At the r2SCAN+rVV10//rev-vdW-DF2 level, the reaction Rh(hfac)* + O* → Rh(CF3C(O)CC(CF3)O)* + OH* on Rh(211) (hfac: hexafluoroacetylacetonate) (remark: the same calculation in rev-vdW-DF2 missed its lab check; the slab's lower magnetic state isn't used) shows an E_a relative to separately adsorbed reactants of 2.08 eV.

At the optB88-vdW//rev-vdW-DF2 level, the surface reaction SiH4_ads + Cl_ads → SiH3_ads + HCl_ads on Si-terminated tetragonal WSi2(112) (remark: the same calculation in rev-vdW-DF2 missed its lab check) shows an E_a relative to separately adsorbed reactants of 1.59 eV.

At the rev-vdW-DF2 level, the reaction TaNBr4* + H* → TaNBr3* + HBr* on N-terminated ε-TaN(10-11) (remark: this method missed its lab check; close to its periodic image, so may depend on the cell's size; the barrier may be far too high, as the path may not begin at the reactant's lowest pose; only an estimate, as no saddle converged) shows an E_a relative to separately adsorbed reactants of 3.34 eV.

According to optB88-vdW//rev-vdW-DF2, the step in which adsorbed Ta(CH3)3Cl2 and adsorbed Al(CH3)2Cl react to give adsorbed Ta(CH3)3Cl and adsorbed Al(CH3)2Cl2 on Al-terminated Al3Ta(110) (remark: the same calculation in rev-vdW-DF2 missed its lab check; an adsorbed state has a lower form, perhaps behind a barrier; only an estimate, as no saddle converged; further bonds break past the saddle) has an E_a relative to separately adsorbed reactants of 1.04 eV.

According to RPBE//rev-vdW-DF2, the reaction Ir(CH2CHCHCH2)* + O* → Ir(CH2CHCCH2)* + OH* on Ir(211) has an E_a relative to separately adsorbed reactants of 1.85 eV.

According to optB88-vdW//rev-vdW-DF2, the reaction Al(C2H5)* + H* → Al* + C2H6* on Al/Sc-terminated Al3Sc(111) (remark: the same calculation in rev-vdW-DF2 missed its lab check) has an E_a relative to separately adsorbed reactants of 1.99 eV.

At the RPBE//rev-vdW-DF2 level, the reaction AlH2* + CuCl* → AlH2Cl* + Cu* on Al-terminated θ-CuAl2(001) (remark: the saddle is only one stage's, and another may be higher; a lower minimum lies just before the saddle; DFT didn't follow the whole path) shows an E_a relative to separately adsorbed reactants of 0.20 eV.

According to RPBE//rev-vdW-DF2, the reaction RuCl2(CO)3* + AlH3* → RuCl(CO)3* + AlH3Cl* on Ru(0001) (remark: the saddle has no imaginary mode on a rigid slab; the saddle is mainly another motion than the bond's breaking) has an E_a relative to separately adsorbed reactants of 0.58 eV.

At the rev-vdW-DF2 level, the reaction TiCpCl3* + AlH(CH3)2* → TiCpCl2* + AlH(CH3)2Cl* on Al-terminated γ-TiAl(110) (remark: this method missed its lab check; DFT didn't follow the whole path) shows an E_a relative to separately adsorbed reactants of 0.42 eV.

At the r2SCAN+rVV10//rev-vdW-DF2 level, the reaction CH* + O* → OH* + C* on Mo(110) (remark: the same calculation in rev-vdW-DF2 missed its lab check) shows an E_a relative to separately adsorbed reactants of 2.14 eV.

At the rev-vdW-DF2 level, the step in which adsorbed MoBr4 and adsorbed SiI3 react to give adsorbed MoBr3 and adsorbed SiBrI3 on Si-terminated Mo3Si(110) (remark: this method missed its lab check) shows an E_a relative to separately adsorbed reactants of 1.05 eV.

According to optB88-vdW//rev-vdW-DF2, the reaction NH3* + F* → NH2* + HF* on Co/Si-terminated CoSi(100) (remark: the same calculation in rev-vdW-DF2 missed its lab check) has an E_a relative to separately adsorbed reactants of 1.36 eV.

At the RPBE//rev-vdW-DF2 level, the Langmuir–Hinshelwood step HI* + O* → OH* + I* on Al/Rh-terminated RhAl(110) (remark: the top lies below the separated reactants or products) shows an E_a relative to separately adsorbed reactants of -0.01 eV.

At the RPBE//rev-vdW-DF2 level, the reaction W(CO)6* + O* → W(CO)5* + CO2* on W(110) (remark: a lower minimum lies just before the saddle; DFT didn't follow the whole path) shows an E_a relative to separately adsorbed reactants of 0.64 eV.

According to r2SCAN+rVV10//rev-vdW-DF2, the reaction TaBr5* + H* → TaBr4* + HBr* on Si-terminated TaSi2(10-12) (remark: the same calculation in rev-vdW-DF2 missed its lab check; the barrier may be far too high, as the path may not begin at the reactant's lowest pose) has an E_a relative to separately adsorbed reactants of 1.37 eV.

According to r2SCAN+rVV10//rev-vdW-DF2, the step in which adsorbed TiF4 and adsorbed AlI3 react to give adsorbed AlFI3 and adsorbed TiF3 on Al-terminated Al3Ti(110) (remark: the same calculation in rev-vdW-DF2 missed its lab check; only an estimate, as no saddle converged; further bonds break past the saddle) has an E_a relative to separately adsorbed reactants of 2.60 eV.

At the optB88-vdW//rev-vdW-DF2 level, the reaction CH2CHCH* + O* → CHCHCH* + OH* on the Ni(111) surface (remark: the same calculation in rev-vdW-DF2 missed its lab check) shows an E_a relative to separately adsorbed reactants of 1.24 eV.

At the rev-vdW-DF2 level, cyclo[CH2CHCHCHCHCHCHCH]* + O* → cyclo[CHCHCHCHCHCHCHCH]* + OH* on Cu(111) (remark: this method missed its lab check) shows an E_a relative to separately adsorbed reactants of 0.48 eV.

According to r2SCAN+rVV10//rev-vdW-DF2, the elementary step Mo(NH)F3* + H* → Mo(NH)F2* + HF* on β-Mo2N(001) with mixed Mo/N termination (remark: the same calculation in rev-vdW-DF2 missed its lab check) has an E_a relative to separately adsorbed reactants of 2.45 eV.

According to rev-vdW-DF2, the reaction Ti(N(CH3)2)2(NH)* + H* → Ti(N(CH3)2)(NH)* + HN(CH3)2* on N/Ti-terminated TiN(100) (remark: this method missed its lab check; the saddle is only one stage's, and another may be higher; DFT didn't follow the whole path) has an E_a relative to separately adsorbed reactants of 1.51 eV.

According to rev-vdW-DF2, the reaction Ti(CH3)* + H* → Ti* + CH4* on Si-terminated TiSi(210) (axes b < c < a) (remark: this method missed its lab check; the saddle is only one stage's, and another may be higher; DFT didn't follow the whole path) has an E_a relative to separately adsorbed reactants of 0.53 eV.

According to r2SCAN+rVV10//rev-vdW-DF2, the reaction RuCl2(CO)3* + Al* → RuCl(CO)3* + AlCl* on Al-terminated RuAl(100) (remark: the same calculation in rev-vdW-DF2 missed its lab check; a lower minimum lies just before the saddle; the top lies below the separated reactants or products) has an E_a relative to separately adsorbed reactants of -0.05 eV.

According to RPBE//rev-vdW-DF2, the reaction Al(CH3)3Cl* + Ir(CO)3* → Ir(CH3)(CO)3* + Al(CH3)2Cl* on Al/Ir-terminated IrAl(110) (remark: only an estimate, as no saddle converged) has an E_a relative to separately adsorbed reactants of 1.46 eV.

According to RPBE//rev-vdW-DF2, the surface reaction Al(CH3CH(CH2)CH3)2(ads) + NiCl2(ads) → Al(CH3CH(CH2)CH3)2Cl(ads) + NiCl(ads) on Al/Ni-terminated NiAl(110) (remark: the saddle has no imaginary mode on a rigid slab) has an E_a relative to separately adsorbed reactants of 0.59 eV.

At the r2SCAN+rVV10//rev-vdW-DF2 level, the reaction Co(tmeda)(C2H5)Cl* + H* → Co(tmeda)Cl* + C2H6* on Al/Co-terminated CoAl(110) (tmeda: tetramethylethylenediamine) (remark: the same calculation in rev-vdW-DF2 missed its lab check; the energy of spin polarization is rev-vdW-DF2's; the program warned about an electronic state; the slab's lower magnetic state isn't used) shows an E_a relative to separately adsorbed reactants of 1.20 eV.

According to r2SCAN+rVV10//rev-vdW-DF2, Si* + NbF5* → SiF* + NbF4* on Si-terminated NbSi2(10-12) (remark: the same calculation in rev-vdW-DF2 missed its lab check) has an E_a relative to separately adsorbed reactants of 0.82 eV.

At the RPBE//rev-vdW-DF2 level, the reaction SiI* + H* → HI* + Si* on Ni-terminated δ-Ni2Si(100) (axes b < a < c) (remark: a bond is so stretched that an adsorbate may be little more than its pieces; a lower path, on which other bonds change too, may exist) shows an E_a relative to separately adsorbed reactants of 1.19 eV.